Simulation summary

Formula	System	Theory	Remark	co-adsorption energy of the two reactant molecules (negative if bound) [eV]	net energy change from isolated reactants to isolated products [eV]	ΔE (separated reactants → adsorbed products) [eV]	E_des (both gaseous products together) [eV]
β-Si3N4(0001) (F: 6.0 nm⁻², NH: 6.0 nm⁻²)	etch step (*N)SiF3 + HF(g) + NH3(g) → *NH + NH3(g) + SiF4(g) (HF breaking the last Si-N back bond, with NH3 as the proton's relay; once the site has reacted with 2 HF), 1.50 nm² cell	HSE06-D3(BJ)//r2SCAN+rVV10 with a CCSD(T) cluster correction	not checked against measurements	-1.06	-0.79	-1.50	0.71